First-principles data

Calculations on the gas-phase dissociative ionization e⁻ + AlBr3(thf) → AlBr2(thf)⁺ + Br + 2 e⁻ (thf: tetrahydrofuran) with r²SCAN-D4//ωB97X-D3(BJ) (remark: not checked against measurements) yield a 0 K thermochemical limit for the reaction of 10.21 eV.
With ωB97M-V//ωB97X-D3(BJ), we obtain for the gas-phase dissociation YI2(OH) → YI(OH) + I (remark: not checked against measurements) a ΔE_diss(0 K) of 3.89 eV.
Calculations on an O atom (bonded to 2 In and 1 Ga; 3.50 Å from the defect) at interstitial H (charge -1; as H on metal; nearest metals In at 1.9 Å, In at 2.0 Å, Ga at 2.6 Å, In at 2.9 Å and Ga at 3.4 Å) in amorphous indium gallium oxide with an atomic In:Ga ratio of 1:1 with r²SCAN (remark: not checked against measurements; a learned potential made the glass; usually not the lowest form at this charge; includes a lasting rearrangement of the glass; without the cell's charged background, about 0.2 eV higher per unit of positive charge; with the core hole its sign may differ) yield an initial-state ΔBE(O 1s) vs. the O mean in the defect-free film of 0.10 eV and a change in the atom's initial-state O 1s binding energy on introducing the defect of -0.09 eV.
Calculations on a complex of substitutional phosphorus on the nitrogen site and substitutional boron on the gallium site in hexagonal gallium(III) nitride (charge 0, atom: P with 1 B at 1.96 Å and 3 Ga at 2.23 Å, part of the defect) with PBEsol ΔSCF on r²SCAN geometries (remark: such values missed their lab check, which had only other elements) yield a P 2p core-level shift with respect to P_Ga in the +2 charge state of -5.61 eV.
Calculations on the gas-phase reaction MoF5(OtBu) → MoF5 + OtBu with ωB97M(2)//PBE0-D3(BJ) (remark: not checked against measurements) yield a bond dissociation enthalpy, ΔH_298 of 294.4 kJ mol⁻¹.
With r²SCAN, we obtain for substitutional germanium on the boron site in Al₇BN₈ in Cm, #8 (ordered alloy) an unpaired electron count at charge +1 of 0.0, an unpaired electron count at charge 0 of 1 and an unpaired electron count at charge -1 of 0.0.
With RPBE//rev-vdW-DF2, we obtain for the reaction IrH(PF3)4(g) + SiH2Cl2(g) → IrSi(s) + 4 PF3(g) + 1/2 H2(g) + 2 HCl(g) (remark: this method missed its lab check, putting depositions too far uphill) a reaction energy (electronic) of 1.82 eV, a free energy change of the reaction at 200 °C, 1 bar of each gas of -1.67 eV, a free energy change of the reaction at 300 °C, 1 bar of each gas of -2.32 eV and a free energy change of the reaction at 400 °C, 1 bar of each gas of -2.97 eV.
With PBEsol on rescaled r²SCAN geometries, we obtain for a free-standing 0.65 nm thick (11-20) film of Pd2Si in P-62m (10 atomic layers, unlike faces with the top one Pd-terminated and cut 0.44 Å above the next Pd layer) a N(E_F) of 0.328 states/(eV atom).
With r²SCAN+rVV10, we obtain for Si-substituted rutile TiO₂ (1 Si_Ti per 8-f.u. cell) (film of Cm symmetry, (110) orientation, epitaxially clamped to MoO₂) (remark: not checked against measurements; for one orientation of the dopants) a strain energy relative to the unstrained cell of 130.6 meV per formula unit, an average in-plane stress σ_avg (> 0 for tension) of -6.1 GPa, a film in-plane strain set through the basal cell parameter (positive in tension) of 6.80 % and an in-plane lattice-mismatch strain via c (negative if compressive) of -4.81 %.
Calculations on the aqueous cleavage of the Nb-O bond of NbO(OH)2-ONbO(OH)2 (a cluster model of Nb2O5) by HF (3 further explicit waters, etchant at 1 mol/L, an alternative to the lowest path found, a path on which the metal first binds the new group) with LC-ωPBE-D3(BJ)/SMD//B3LYP-D4 (remark: this method missed its lab check; rough, as a constrained structure stands in for a saddle; the metal has fewer neighbors than in many solids, so may react far more easily than its film; the metal may hold too few waters; ωB97M-V's barriers on metals are below measured ones; forms with a further bridge, which can be much lower, were left out) yield an effective activation Gibbs energy at 25 °C (maximum rise above the lowest preceding minimum, reactants included) of 76.8 kJ mol⁻¹.
With r²SCAN, we obtain for an O atom (bonded to 1 In, 1 Ga and 1 Zn; 3.97 Å from the defect) at an O vacancy holding one H (charge -1; as H on metal; the missing O was bonded to 2 Ga and 1 Zn; nearest metals Ga at 2.0 Å, Ga at 2.2 Å, In at 2.6 Å, Zn at 2.6 Å and Ga at 3.3 Å) in amorphous InGaZnO4 of low density (5.24 g/cm³) (remark: such values missed their lab check; a learned potential made the glass; it may ionize in a larger cell; metals trap two of the electrons, and in HSE06 such forms are almost never as stable as charge +1) an electric quadrupole coupling constant C_Q of the O-17 nucleus of 4.86 MHz and an EFG asymmetry parameter η of 0.54.
With r²SCAN+rVV10, we obtain for the etch step HCl(g) → Cl (on 3 Y) + H (on 1 O) (HCl splitting its H-Cl bond, starting over Y and O) on pristine (111) facet of bixbyite-phase Y₂O₃ (in-plane cell area of 1.94 nm²) a ZPE correction to the reaction energy (separated reactants → product) of 0.13 eV.